Relaxed structures from a DFT study of Si on P's site at the P core of the Lomer edge dislocation in GaP (F-43m)

They can include metastable forms and reference structures, such as a clean host or a free molecule. Learned potentials proposed many of the starting structures, and made any amorphous part.

The defect in the dipole's cell (Ga280P279Si, charge +1), relaxed in r2SCAN:
560
Lattice="19.1433 -19.3605 -1.9294 19.1434 19.3605 1.9258 0 0 15.4207" pbc="T T T"
Ga 19.169 -17.298 -0.004
P 17.37 -15.858 -0.003
P 21.184 -15.916 -0.006
Ga 19.664 -11.767 -0.006
Ga 23.5 -11.81 -0.003
Ga 15.914 -11.668 -0.005
Ga 12.149 -11.505 -0.003
P 25.491 -10.468 0
P 21.6 -10.389 -0.006
P 10.209 -10.25 -0.001
P 14.08 -10.256 -0.005
P 17.822 -10.331 -0.006
Ga 8.282 -6.417 0.002
Ga 12.126 -6.415 -0.004
Ga 15.883 -6.302 -0.008
Ga 19.608 -6.222 -0.005
Ga 23.465 -6.21 -0.007
Ga 27.393 -6.131 -0.012
Ga 31.313 -6.132 -0.011
P 10.205 -5.169 0
P 6.454 -5.019 0.005
P 13.956 -5.017 -0.005
P 17.668 -4.838 -0.004
P 21.478 -4.826 -0.004
P 25.363 -4.772 -0.006
P 33.341 -4.772 -0.006
P 29.353 -4.651 0.011
Ga 8.984 -1.199 0.002
Ga 11.416 -1.201 -0.001
Ga 5.312 -0.786 0.001
Ga 15.098 -0.788 -0.001
Ga 1.462 -0.71 -0.001
Ga 18.953 -0.712 -0.001
Ga 22.836 -0.67 -0.002
Ga 35.868 -0.668 -0.006
Ga 26.77 -0.573 -0.005
Ga 31.939 -0.571 -0.006
P 18.782 -18.642 1.923
Ga 21.4 -14.551 1.923
Ga 17.59 -14.5 1.923
P 23.409 -13.208 1.923
P 19.547 -13.133 1.922
P 15.838 -12.989 1.923
Ga 10.207 -8.963 1.927
Ga 14.077 -8.966 1.922
Ga 17.834 -8.992 1.921
Ga 21.612 -8.999 1.922
Ga 25.494 -9.029 1.923
P 8.27 -7.704 1.93
P 12.145 -7.702 1.924
P 15.95 -7.617 1.921
P 19.699 -7.59 1.923
P 23.539 -7.614 1.923
P 27.42 -7.568 1.923
Ga 10.196 -3.896 1.927
Ga 6.556 -3.711 1.933
Ga 13.848 -3.708 1.92
Ga 17.48 -3.483 1.924
Ga 21.299 -3.453 1.924
Ga 25.236 -3.377 1.922
Ga 33.47 -3.377 1.921
Ga 29.354 -3.239 1.928
P 8.45 -2.438 1.928
P 11.951 -2.442 1.928
P 4.904 -2.124 1.927
P 15.507 -2.125 1.927
P 19.293 -2.061 1.926
P 23.152 -2.031 1.925
P 35.552 -2.03 1.923
P 27.155 -1.925 1.924
P 31.552 -1.924 1.923
Ga 7.863 1.831 1.926
Ga 12.543 1.826 1.929
Ga 3.886 2.017 1.925
Ga 16.525 2.013 1.929
Ga 20.39 2.06 1.929
Ga 24.173 2.122 1.93
Ga 34.534 2.127 1.925
Ga 27.705 2.574 1.924
Ga 31.004 2.574 1.923
P 10.207 2.979 1.927
P 5.994 3.326 1.923
P 14.418 3.32 1.931
P 18.373 3.44 1.931
P 22.192 3.498 1.931
P 25.761 3.773 1.928
P 32.946 3.777 1.924
P 29.354 4.124 1.926
Ga 8.274 7.416 1.927
Ga 12.142 7.416 1.929
Ga 16.058 7.547 1.933
Ga 19.894 7.588 1.931
Ga 23.646 7.689 1.929
Ga 27.412 7.854 1.926
P 10.208 8.878 1.925
P 14.068 8.892 1.932
P 17.96 8.966 1.93
P 21.737 9.025 1.931
P 25.481 9.102 1.929
Ga 19.95 13.137 1.928
Ga 23.671 13.054 1.932
Ga 16.096 13.15 1.925
P 18.082 14.534 1.926
P 21.889 14.522 1.928
P 17.369 -15.858 3.849
P 21.183 -15.918 3.849
Ga 19.665 -11.767 3.849
Ga 23.501 -11.808 3.85
P 21.601 -10.389 3.85
P 17.823 -10.33 3.849
Ga 15.884 -6.302 3.848
P 13.956 -5.017 3.85
Ga 19.169 -17.299 3.851
Ga 15.915 -11.667 3.85
Ga 12.149 -11.504 3.853
P 25.496 -10.462 3.851
P 14.08 -10.256 3.851
P 10.209 -10.25 3.855
Ga 8.281 -6.417 3.857
Ga 12.126 -6.415 3.851
Ga 19.609 -6.223 3.851
Ga 23.464 -6.211 3.852
Ga 27.387 -6.134 3.852
Ga 31.319 -6.134 3.853
P 10.205 -5.169 3.855
P 6.454 -5.019 3.86
P 17.669 -4.838 3.852
P 21.479 -4.826 3.852
P 25.363 -4.772 3.853
P 33.342 -4.772 3.853
P 29.353 -4.662 3.853
Ga 8.984 -1.199 3.857
Ga 11.415 -1.201 3.854
Ga 5.311 -0.787 3.856
Ga 15.099 -0.789 3.853
Ga 1.459 -0.711 3.854
Ga 18.956 -0.713 3.854
Ga 22.841 -0.671 3.854
Ga 35.863 -0.67 3.851
Ga 26.788 -0.582 3.853
Ga 31.921 -0.581 3.852
P 7.419 0.507 3.852
P 12.991 0.5 3.858
P 3.512 0.671 3.852
P 16.902 0.667 3.857
P 20.777 0.716 3.856
P 24.66 0.791 3.855
P 34.046 0.795 3.85
P 28.233 1.295 3.853
P 30.474 1.296 3.852
Ga 10.207 4.452 3.855
Ga 6.158 4.713 3.852
Ga 14.253 4.708 3.858
Ga 18.157 4.805 3.859
Ga 21.971 4.855 3.857
Ga 25.662 5.092 3.855
Ga 33.044 5.096 3.85
Ga 29.353 5.368 3.853
P 8.25 5.964 3.854
P 12.165 5.963 3.856
P 16.148 6.147 3.86
P 20.013 6.222 3.859
P 23.724 6.368 3.857
P 27.42 6.576 3.854
P 31.285 6.578 3.851
Ga 10.209 10.324 3.853
Ga 14.067 10.331 3.855
Ga 17.947 10.358 3.857
Ga 21.723 10.365 3.859
Ga 25.48 10.392 3.857
P 16.022 11.745 3.855
P 23.607 11.74 3.859
P 12.141 11.792 3.853
P 19.86 11.768 3.857
Ga 18.261 15.908 3.853
Ga 22.076 15.878 3.855
P 20.264 17.3 3.852
P 18.786 -18.641 5.779
Ga 21.4 -14.551 5.776
Ga 17.588 -14.503 5.778
P 23.409 -13.208 5.775
P 19.546 -13.134 5.776
P 15.837 -12.99 5.778
Ga 10.207 -8.962 5.782
Ga 14.077 -8.965 5.778
Ga 17.834 -8.992 5.776
Ga 21.612 -8.999 5.778
Ga 25.494 -9.029 5.78
P 8.27 -7.704 5.785
P 12.145 -7.702 5.779
P 15.95 -7.617 5.776
P 19.699 -7.59 5.778
P 23.539 -7.614 5.78
P 27.42 -7.568 5.782
Ga 10.196 -3.896 5.782
Ga 6.556 -3.711 5.788
Ga 13.848 -3.708 5.775
Ga 17.48 -3.483 5.779
Ga 21.3 -3.453 5.781
Ga 25.236 -3.377 5.784
Ga 33.47 -3.377 5.784
Ga 29.355 -3.239 5.777
P 8.45 -2.438 5.782
P 11.951 -2.442 5.783
P 4.904 -2.124 5.783
P 15.507 -2.125 5.782
P 19.293 -2.061 5.782
P 23.152 -2.031 5.782
P 35.551 -2.03 5.78
P 27.155 -1.925 5.783
P 31.552 -1.923 5.782
Ga 7.863 1.83 5.781
Ga 12.543 1.825 5.784
Ga 3.886 2.016 5.78
Ga 16.526 2.012 5.784
Ga 20.391 2.059 5.783
Ga 24.173 2.121 5.781
Ga 34.534 2.126 5.776
Ga 27.705 2.573 5.782
Ga 31.004 2.574 5.781
P 10.206 2.978 5.782
P 5.994 3.325 5.779
P 14.418 3.318 5.786
P 18.374 3.438 5.785
P 22.192 3.498 5.783
P 25.761 3.773 5.781
P 32.945 3.776 5.777
P 29.354 4.124 5.779
Ga 8.273 7.415 5.781
Ga 12.143 7.414 5.783
Ga 16.056 7.549 5.785
Ga 19.894 7.588 5.787
Ga 23.645 7.689 5.785
Ga 27.412 7.854 5.782
P 10.208 8.877 5.782
P 14.064 8.897 5.784
P 17.959 8.967 5.786
P 21.736 9.026 5.786
P 25.48 9.102 5.784
Ga 16.097 13.149 5.783
Ga 19.949 13.137 5.784
Ga 23.671 13.054 5.787
P 18.08 14.534 5.782
P 21.888 14.521 5.783
Ga 19.17 -17.297 7.706
P 17.369 -15.859 7.705
P 21.185 -15.916 7.705
Ga 19.664 -11.768 7.704
Ga 23.499 -11.811 7.702
Ga 15.914 -11.668 7.705
Ga 12.149 -11.505 7.708
P 25.491 -10.468 7.703
P 21.599 -10.39 7.705
P 10.208 -10.251 7.709
P 14.08 -10.256 7.705
P 17.822 -10.331 7.704
Ga 8.282 -6.417 7.713
Ga 12.126 -6.415 7.706
Ga 15.883 -6.302 7.703
Ga 19.608 -6.222 7.707
Ga 23.465 -6.21 7.71
Ga 27.393 -6.131 7.717
Ga 31.312 -6.131 7.717
P 10.205 -5.169 7.71
P 6.454 -5.019 7.715
P 13.956 -5.017 7.705
P 17.668 -4.838 7.707
P 21.478 -4.826 7.709
P 25.363 -4.772 7.712
P 33.341 -4.772 7.712
P 29.353 -4.651 7.693
Ga 8.984 -1.199 7.711
Ga 11.416 -1.201 7.708
Ga 5.312 -0.787 7.711
Ga 15.098 -0.789 7.708
Ga 1.462 -0.71 7.709
Ga 18.953 -0.712 7.71
Ga 22.836 -0.67 7.711
Ga 35.868 -0.668 7.708
Ga 26.77 -0.573 7.712
Ga 31.939 -0.571 7.71
P 7.42 0.507 7.707
P 12.99 0.5 7.713
P 3.514 0.671 7.707
P 16.9 0.668 7.712
P 20.773 0.717 7.711
P 24.651 0.797 7.706
P 34.055 0.801 7.701
P 28.233 1.294 7.707
P 30.475 1.294 7.706
Ga 10.207 4.452 7.709
Ga 6.158 4.713 7.707
Ga 14.254 4.708 7.713
Ga 18.157 4.805 7.712
Ga 21.973 4.853 7.712
Ga 25.661 5.09 7.71
Ga 33.045 5.094 7.706
Ga 29.353 5.365 7.708
P 8.25 5.964 7.708
P 12.165 5.963 7.711
P 16.149 6.147 7.712
P 20.014 6.221 7.714
P 23.724 6.367 7.712
P 27.42 6.574 7.709
P 31.285 6.576 7.706
Ga 10.209 10.324 7.711
Ga 14.066 10.331 7.712
Ga 17.947 10.358 7.713
Ga 21.723 10.365 7.714
Ga 25.48 10.392 7.712
P 16.022 11.745 7.712
P 23.607 11.74 7.714
P 12.141 11.792 7.712
P 19.86 11.768 7.712
Ga 18.261 15.908 7.711
Ga 22.076 15.878 7.711
P 20.264 17.3 7.708
P 18.786 -18.64 9.634
Ga 17.589 -14.502 9.633
Ga 21.401 -14.55 9.632
P 23.41 -13.206 9.632
P 19.546 -13.134 9.632
P 15.838 -12.99 9.633
Ga 10.207 -8.963 9.637
Ga 14.077 -8.966 9.632
Ga 17.833 -8.993 9.631
Ga 21.611 -8.998 9.632
Ga 25.495 -9.03 9.627
Ga 29.352 -9.024 9.635
P 8.271 -7.704 9.64
P 12.144 -7.702 9.634
P 15.949 -7.617 9.631
P 19.697 -7.59 9.633
P 23.536 -7.615 9.636
P 27.406 -7.577 9.639
Ga 10.196 -3.896 9.637
Ga 6.557 -3.711 9.644
Ga 13.846 -3.708 9.631
Ga 17.477 -3.482 9.634
Ga 21.294 -3.451 9.636
Ga 25.232 -3.374 9.644
Ga 33.474 -3.373 9.644
Ga 29.354 -3.237 9.646
P 8.45 -2.438 9.638
P 11.951 -2.441 9.638
P 4.906 -2.123 9.638
P 15.505 -2.125 9.637
P 19.289 -2.06 9.637
P 23.145 -2.029 9.637
P 35.558 -2.028 9.634
P 27.143 -1.916 9.621
P 31.564 -1.914 9.621
Ga 7.864 1.831 9.636
Ga 12.543 1.826 9.639
Ga 3.887 2.017 9.635
Ga 16.525 2.013 9.639
Ga 20.389 2.06 9.639
Ga 24.174 2.119 9.639
Ga 34.533 2.124 9.634
Ga 27.706 2.57 9.637
Ga 31.003 2.571 9.636
P 10.207 2.979 9.638
P 5.994 3.326 9.634
P 14.417 3.32 9.642
P 18.373 3.44 9.641
P 22.193 3.497 9.64
P 25.761 3.771 9.637
P 32.945 3.775 9.633
P 29.354 4.122 9.636
Ga 8.273 7.416 9.635
Ga 12.142 7.416 9.637
Ga 16.058 7.547 9.638
Ga 19.895 7.588 9.641
Ga 23.646 7.688 9.64
Ga 27.412 7.853 9.637
P 10.208 8.878 9.639
P 14.068 8.892 9.635
P 17.96 8.966 9.641
P 21.737 9.025 9.641
P 25.481 9.101 9.639
Ga 19.95 13.137 9.64
Ga 23.671 13.054 9.642
Ga 16.096 13.151 9.642
P 18.081 14.534 9.639
P 21.889 14.522 9.638
Ga 19.17 -17.297 11.561
P 17.369 -15.859 11.561
P 21.185 -15.916 11.56
Ga 19.665 -11.767 11.559
Ga 23.503 -11.806 11.56
Ga 15.914 -11.668 11.56
Ga 12.149 -11.505 11.563
P 25.494 -10.46 11.561
P 21.6 -10.389 11.56
P 10.208 -10.251 11.564
P 14.08 -10.256 11.561
P 17.823 -10.331 11.559
Ga 8.283 -6.417 11.568
Ga 12.124 -6.416 11.561
Ga 15.879 -6.303 11.558
Ga 19.599 -6.222 11.561
Ga 23.45 -6.203 11.562
Ga 27.402 -6.11 11.563
Ga 31.305 -6.11 11.563
P 10.205 -5.169 11.565
P 6.457 -5.019 11.57
P 13.953 -5.017 11.56
P 17.662 -4.837 11.562
P 21.463 -4.825 11.563
P 25.34 -4.779 11.563
P 33.366 -4.78 11.563
Si 29.353 -4.664 11.562
Ga 8.984 -1.199 11.567
Ga 11.416 -1.201 11.564
Ga 5.313 -0.786 11.566
Ga 15.097 -0.788 11.564
Ga 1.462 -0.709 11.565
Ga 18.953 -0.712 11.565
Ga 22.837 -0.669 11.564
Ga 35.868 -0.667 11.561
Ga 26.784 -0.589 11.564
Ga 31.925 -0.587 11.562
P 7.421 0.508 11.563
P 12.99 0.501 11.569
P 3.514 0.672 11.563
P 16.899 0.668 11.568
P 20.773 0.718 11.566
P 24.657 0.791 11.565
P 34.049 0.795 11.561
P 28.233 1.29 11.563
P 30.475 1.291 11.563
Ga 10.207 4.455 11.565
Ga 6.159 4.715 11.562
Ga 14.253 4.71 11.568
Ga 18.156 4.807 11.568
Ga 21.972 4.853 11.567
Ga 25.662 5.09 11.565
Ga 33.045 5.093 11.561
Ga 29.353 5.365 11.563
P 8.25 5.967 11.564
P 12.165 5.966 11.567
P 16.147 6.15 11.569
P 20.014 6.221 11.569
P 23.724 6.366 11.567
P 27.42 6.574 11.564
P 31.285 6.576 11.561
Ga 14.066 10.33 11.559
Ga 17.948 10.359 11.568
Ga 21.725 10.364 11.569
Ga 25.481 10.392 11.567
P 16.025 11.744 11.568
P 23.608 11.739 11.569
P 12.155 11.783 11.569
P 19.862 11.768 11.568
Ga 18.266 15.911 11.566
Ga 22.079 15.879 11.566
P 20.269 17.302 11.563
P 18.786 -18.64 13.489
Ga 17.589 -14.502 13.488
Ga 21.401 -14.55 13.488
P 23.41 -13.206 13.487
P 19.546 -13.134 13.487
P 15.838 -12.99 13.488
Ga 10.207 -8.963 13.492
Ga 14.077 -8.966 13.488
Ga 17.833 -8.992 13.487
Ga 21.611 -8.998 13.488
Ga 25.495 -9.031 13.496
Ga 29.352 -9.023 13.491
P 8.271 -7.704 13.495
P 12.145 -7.702 13.49
P 15.949 -7.617 13.487
P 19.697 -7.59 13.488
P 23.536 -7.615 13.488
P 27.405 -7.578 13.487
Ga 10.196 -3.896 13.493
Ga 6.557 -3.711 13.499
Ga 13.846 -3.708 13.486
Ga 17.477 -3.482 13.49
Ga 21.294 -3.451 13.49
Ga 25.232 -3.373 13.482
Ga 33.474 -3.373 13.482
Ga 29.355 -3.237 13.478
P 8.45 -2.438 13.494
P 11.951 -2.441 13.494
P 4.906 -2.123 13.493
P 15.505 -2.125 13.492
P 19.289 -2.06 13.493
P 23.145 -2.029 13.492
P 35.558 -2.028 13.489
P 27.143 -1.915 13.506
P 31.564 -1.913 13.505
Ga 7.864 1.831 13.491
Ga 12.542 1.826 13.495
Ga 3.887 2.018 13.491
Ga 16.524 2.014 13.495
Ga 20.389 2.06 13.494
Ga 24.174 2.119 13.491
Ga 34.533 2.124 13.486
Ga 27.706 2.57 13.49
Ga 31.003 2.571 13.489
P 10.207 2.98 13.493
P 5.995 3.326 13.489
P 14.417 3.32 13.497
P 18.373 3.44 13.496
P 22.193 3.497 13.495
P 25.761 3.771 13.493
P 32.945 3.775 13.489
P 29.354 4.122 13.49
Ga 8.274 7.421 13.492
Ga 12.142 7.42 13.494
Ga 16.054 7.551 13.496
Ga 19.894 7.588 13.496
Ga 23.645 7.689 13.495
Ga 27.412 7.853 13.492
P 10.208 8.882 13.493
P 14.065 8.899 13.494
P 17.959 8.967 13.496
P 21.737 9.025 13.496
P 25.481 9.101 13.494
Ga 19.96 13.138 13.495
Ga 23.675 13.054 13.497
Ga 16.111 13.157 13.494
P 18.097 14.535 13.493
P 21.896 14.522 13.493
P 7.421 0.508 15.418
P 12.99 0.501 15.424
P 3.514 0.672 15.418
P 16.9 0.668 15.423
P 20.773 0.718 15.422
P 24.65 0.798 15.425
P 34.056 0.801 15.42
P 28.233 1.294 15.419
P 30.475 1.295 15.419
Ga 10.207 4.455 15.42
Ga 6.159 4.715 15.418
Ga 14.253 4.71 15.423
Ga 18.156 4.807 15.424
Ga 21.972 4.853 15.422
Ga 25.661 5.09 15.42
Ga 33.045 5.094 15.415
Ga 29.353 5.365 15.417
P 8.25 5.967 15.419
P 12.165 5.966 15.421
P 16.147 6.15 15.424
P 20.014 6.221 15.424
P 23.724 6.367 15.422
P 27.42 6.574 15.42
P 31.285 6.576 15.416
Ga 14.065 10.33 15.428
Ga 17.948 10.36 15.424
Ga 21.725 10.364 15.425
Ga 25.481 10.392 15.422
P 16.025 11.744 15.42
P 23.608 11.739 15.424
P 12.155 11.783 15.416
P 19.862 11.768 15.422
Ga 18.266 15.911 15.419
Ga 22.079 15.879 15.421
P 20.269 17.302 15.419
